Computed values

rev-vdW-DF2 gives Ti(N(CH3)2)2Cl2 adsorbed on Si-terminated C54-TiSi2(111) precovered with 3.7 N(CH3)2 per nm² (supercell area of 1.36 nm²) a sum of net atomic Bader charges over the adsorbate of -0.10 e, a Δφ on adsorption of -0.25 eV and a highest unscaled harmonic adsorbate frequency ω_max of 3035 cm^-1.

RPBE on r²SCAN geometries gives In on Si's site in Mo3Si (space group Pm-3n) (remark: not checked against measurements) a dissolution energy of In with elemental bulk In and Si as reference states of 2.26 eV.

LAK on r²SCAN geometries predicts that an O atom (bonded to 1 Ga and 3 Zn; 3.94 Å from the defect) at interstitial H (charge -1; as a hydroxyl; nearest metals Zn at 2.3 Å, Zn at 2.3 Å, Ga at 2.4 Å, Zn at 2.4 Å and Zn at 2.6 Å) in non-crystalline Ga-Zn oxide of metal composition Ga:Zn = 1:5 (remark: such values missed their lab check; a learned potential made the glass; it may ionize in a larger cell; metals trap two of the electrons, and in HSE06 such forms are almost never as stable as charge +1) has a NQCC C_Q for ¹⁷O of -2.57 MHz.

RPBE on rescaled r²SCAN geometries predicts that the bound vacancy–boron pair in Zr (space group P6_3/mmc) (vacancy creation plus B insertion beside 6 Zr, B2H6 dissociating to supply B and give off H2) (remark: not checked against measurements; a site further from the vacancy may bind it more) has a heat of solution without zero-point correction of 1.63 eV and a solution energy including r2SCAN zero-point energy of 1.30 eV.

HSE06+D3(BJ)//r²SCAN+rVV10 predicts that a single Au adatom on monolayer h-BN under 1.5% of biaxial tension (remark: the same calculation in r2SCAN+rVV10 missed its lab check on metal adatoms) has an energy change on adsorbing an isolated atom on the surface (negative if bound) of -0.337 eV.

PBEsol ΔSCF on r²SCAN+rVV10 geometries predicts that a surface Mo atom (bonded to 10 Mo, and to Si and I of the adsorbate; 0.1 Å above the adsorbate-free surface's top heavy atom; one of 3 alike) beside reacted SiI4 (split into Si (on Mo) and 4 × I (on Mo)) on bare Mo(110) (coverage 0.89 per nm²) (remark: its lab check passed, but had no case like this; other products may be lower) has a binding energy of the Mo 3d5/2 photoemission line (zero at the Fermi level, calibrated using one measured line) of 227.75 eV and an EB(Mo 3d5/2) − EB(substrate Mo 3d5/2) of -0.15 eV.

r²SCAN+rVV10 predicts that the band of the Zr-O stretch of OH bonded to In and Zr (one mode per cell) at the reacting site before the step O-ZrCl3* + H2O → O-ZrCl2(OH)* + HCl (earlier: ZrCl4 binds at O-H and loses Cl as HCl) on amorphous InGaZnO4 with 6.9 OH per nm² (1.2 nm² cell) (remark: one small patch, and a learned potential made the glass; other bonds also changed, which the equation doesn't show) has an average length of the stretching bonds of 2.013 angstrom and a Cartesian spring constant between the bonded atoms along the internuclear axis of 12.1 eV/Å².

transition-state theory with Eckart tunneling on ωB97M-V//ωB97X-D3(BJ) gives the gas-phase protolysis Pt(NH2)2F4 + NH3 → Pt(NH2)3F3 + HF (remark: this method missed its lab check on rates; spin-contaminated; a species has a lower, rearranged form; part of the path wasn't followed, so the barrier may be higher) a common logarithm of the high-pressure limiting rate coefficient in cm³ molecule⁻¹ s⁻¹ at 100 °C of -25.8, a common logarithm of the high-pressure limiting rate coefficient in cm³ molecule⁻¹ s⁻¹ at 200 °C of -23.4, a common logarithm of the high-pressure limiting rate coefficient in cm³ molecule⁻¹ s⁻¹ at 300 °C of -21.9 and a common logarithm of the high-pressure limiting rate coefficient in cm³ molecule⁻¹ s⁻¹ at 400 °C of -20.8.

r²SCAN on r²SCAN+rVV10 geometries predicts that a C atom (bonded to 3 H and C; 2.1 Å above the adsorbate-free surface's top heavy atom; one of 2 alike) of intact adsorbed SiH3(NiPr2) on bare monoclinic HfO2(-111) (coverage 0.76 per nm²) (remark: at best metastable, as a reacted form is lower) has a ground-state Bader charge of C of -0.01 e, a q_Bader(C) with the core hole (hole charge included) of -1.10 e, a number of electrons gained by the adsorbate on core-hole formation from Bader analysis, which overestimates the charge transfer of 0.11 and a max–min spread in initial-state C 1s chemical shifts among like atoms of 0.06 eV.

DFT (r2SCAN) predicts that PtAl2 (space group Fm-3m) (fluorite-type structure, under a constant hydrostatic pressure of 8 GPa, in shear on (001) along [110], other stresses relaxed, stress and strain counted from the hydrostatic state) (remark: past the first instability in r2SCAN) has a volumetric strain at a shear strain of 30.5% of -4.0 %, a volumetric strain at a shear strain of 31.5% of -4.4 % and a volumetric strain at a shear strain of 32.4% of -5.1 %.

ωB97M-V/C-PCM//B3LYP-D4 gives the wet-etch reaction in which aqueous OH⁻ breaks the Si-Si bond of silicon modeled as a Si(SiH3)2(OH)-SiH3 cluster (2 additional explicit water molecules, 1 M etchant, associative mechanism) (remark: this method missed its lab check) a ΔG of the reactant complex vs. separated reactants (25 °C) of -37.0 kJ mol⁻¹, a G(TS1) − G(separated reactants) for Si–O bond formation with H transfer at 25 °C of 17.6 kJ mol⁻¹, a relative free energy ΔG of the adduct IM1 at 25 °C (separated reactants taken as zero) of -10.6 kJ mol⁻¹, a ΔG(TS2, Si–Si cleavage) vs. separated reactants at 25 °C of 6.1 kJ mol⁻¹, a Gibbs free energy of the second intermediate (bond cleaved, new group on the central atom) relative to the separated reactants at 25 °C of -25.4 kJ mol⁻¹ and a relative Gibbs energy of the third transition state (hydrogen transfer, 25 °C, separated reactants = 0) of -20.7 kJ mol⁻¹.

DFT-PBEsol gives the band of the antisymmetric N-H stretch of weakly hydrogen-bonded NH2 bonded to Si (2 modes per cell) at the reacting site after the step N-H* + HfCl4 → N-HfCl3* + HCl on NH2-terminated α-cristobalite SiO2(101) (4.9 NH2/nm²) (1.6 nm² surface cell) (remark: not checked against measurements; one of several forms of this termination; the product may have lower forms) an IR intensity per cell with the field normal to the surface of 14 km/mol.

HSE06 on r²SCAN geometries predicts that an In atom (bonded to 6 O; 2.55 Å from the defect) at interstitial H (charge +1; as a hydroxyl; nearest metals In at 2.6 Å, In at 2.7 Å, In at 2.7 Å, Zn at 2.9 Å and Ga at 2.9 Å) in amorphous In-Ga-Zn oxide (In:Ga:Zn = 5:1:6) (remark: such values missed their lab check, which had only other elements; a learned potential made the glass; includes a lasting rearrangement of the glass) has a ¹¹⁵In quadrupolar coupling constant C_Q of 134 MHz.

hybrid DFT (HSE06) gives Sn on Si's site next to interstitial F in diamond cubic Si (space group Fd-3m) (net spin 0 μB at charge +1 and 1 μB at charge 0, in a metastable form at charge +1) (remark: it has rearranged away from the named sites; one charge is never the lowest (negative U); the pair isn't bound at some charges; such energies were too low in their lab check) a vertical optical transition energy for electron ionization at q = 0 of 0.29 eV and a vertical optical emission energy, defect to valence band, charge 0 before capture of 0.85 eV.

DD-RSH-CAM gives a Pd substitutional on Ge in rutile GeO2 (space group P4_2/mnm) a zero-phonon line (ZPL) for hole capture at q = -1 of 3.49 eV, a Franck–Condon shift for hole capture at charge -1 of 1.12 eV, a mean energy of the phonons coupled to hole capture by a centre of charge -1 of 85 meV, a lower bound on the electron–phonon coupling strength (Huang–Rhys S) for hole capture at defect charge -1 of 13.2, a classical barrier height Eb for nonradiative h⁺ capture at q = -1 of 1.25 eV and a PL peak position for radiative hole capture by the -1 charge state of 2.37 eV.

r²SCAN+rVV10 + transition-state theory with a kT/h prefactor gives a non-defective O atom near the interface of amorphous Al2O3 on SnO(001) (6.1 Å into the amorphous Al2O3 from interface 2, total charge +1, reaction: O-H → H on another O, sought towards the channel's middle) (remark: one path at one site in one model; not checked against measurements) a decadic logarithm of the forward rate constant in 1/s, corrected for zero-point energy, at 125 °C of 10.9, a decadic logarithm of the forward rate constant in 1/s, corrected for zero-point energy, at 400 °C of 11.9, a log10 of the backward rate constant in s⁻¹, including ZPE correction, at 125 °C of 1.7 and a log10 of the backward rate constant in s⁻¹, including ZPE correction, at 400 °C of 6.5.